Simulation summary

## stack of SiO2 on Si(001) under 1.5% biaxial tension, interface 1
HISS results
remark: one small model of the interface; the same calculation in HSE06 missed its lab check
valence band offset (VBM of Si less that of amorphous SiO2): 4.03 eV
conduction band offset (CBM of amorphous SiO2 less that of Si): 3.37 eV

## amorphous In-Ga-Zn oxide (In:Ga:Zn = 3:2:1), O atom (bonded to 3 In and 1 Ga at 2.00 to 2.23 Å), defect-free, quenched sample 2
HSE06 on r²SCAN geometries results
remark: such values missed their lab check; a learned potential made the glass
quadrupole coupling C_Q of ¹⁷O: -2.53 MHz

## bixbyite indium oxide (space group No. 206), Si_In–O_i complex, charge +1, on the In site with 6 O at 2.13 to 2.23 Å
DFT (r2SCAN) results
Bader charge of O (one atom 3.9 Å from the defect's centre): -1.28 e

## Pca2_1 ZrO2 (011) slab in vacuum (5 cation layers), polar axis c, bare
LDA on r²SCAN+rVV10 geometries results
remark: not checked against measurements; it may have no barrier to the lower form; only metastable
vacuum level at the polarization's positive face minus that at its negative face: -1.21 eV

## rhodium (space group No. 225), freestanding (110) thin film (t = 0.27 nm), 2 atomic layers
PBEsol on rescaled r²SCAN geometries results
remark: this method missed its lab check on elements' work functions
work function: 5.18 eV

## β-Si3N4 (space group P63/m), C on Si's site, charge +1, spin 1/2, about Cs symmetry, nucleus: Si with 4 N at 1.73 Å, 1.73 Å from the atom with the most spin
PBEsol on HSE06 geometries results
remark: the isotropic part lacks core polarization
isotropic ²⁹Si hyperfine coupling a: 25.2 MHz
axial ²⁹Si hyperfine coupling b (A∥ = a + 2b): 0.64 MHz

## wurtzite AlN (space group P63mc), interstitial K
DFT (r2SCAN) results
remark: this charge state isn't settled
distance from the K atom to its nearest neighbour, N (charge +1): 2.17 Å
distance from the K atom to its nearest neighbour, N (charge -1): 2.24 Å

## clean (110) facet of Mo, reaction Mo-[C3H7Si]* + MoCl5 → Mo-MoCl4* + [C3H7Si]Cl at a full inhibitor layer of trichloro(propyl)silane (bound by Si(nPr)Cl3 → SiC3H7* + 3 Cl*; 2.0 per nm²), 1.54 nm² cell, gas at 10 Pa
transition-state theory on rev-vdW-DF2//r²SCAN+rVV10 results
remark: not checked against measurements; a higher saddle may lie on the way; from a constrained structure, not a true saddle; its electronic state is in doubt; other bonds change too; the product can fall back, so it assumes a further step that takes 1 s; with estimated vibrations
log10 of the net rate per site in s⁻¹, ignoring competing reactions (250 °C): 1.6
log10 of the net rate per site in s⁻¹, ignoring competing reactions (400 °C): 2.7
log10 of the net rate per site in s⁻¹, ignoring competing reactions (550 °C): 2.1

## Pca2_1 HfO2 (101) slab in vacuum (8 cation layers), polar axis c, at +3% biaxial strain, bare
r²SCAN+rVV10 results
remark: not checked against measurements; it may have no barrier to the lower form; only metastable
polar displacement in the film's middle as a share of the bulk's (along the bulk's direction): 51 %
polar displacement of the cations relative to the anions in the film's middle (in-plane magnitude): 0.124 Å
polar displacement of the cations relative to the anions in the film's middle (toward the positive face): 0.064 Å

## Si-doped m-ZrO2 (P21/c), 18.8 cat% Si, stress-free, one quasi-random Zr26Si6O64 cell
DFT (r2SCAN) results
remark: the monoclinic phase is strongly distorted; a more distorted form of the stress-free monoclinic phase is lower
mean static permittivity (at fixed strain): 20.6
lowest principal static permittivity (at fixed strain): 17.4
middle principal static permittivity (at fixed strain): 20.2
highest principal static permittivity (at fixed strain): 24.3

## amorphous HfF4, reaction HfI2* + F* + HI(g) → HfI3* + HF(g) at a top Hf atom (originally bonded to 6 F), 1.39 nm² cell
r²SCAN+rVV10 results
remark: not checked against measurements; a state may be metastable; one site of one small amorphous model
reaction energy of the ligand's uptake: 0.64 eV

## Σ37 (610)[001] symmetric tilt grain boundary in rock-salt TiN
DFT (r2SCAN) results
remark: not checked against measurements
work of separation to the crystal's plain, relaxed faces: 1.42 J/m²
work of cleaving the perfect crystal on the boundary's planes: 3.55 J/m²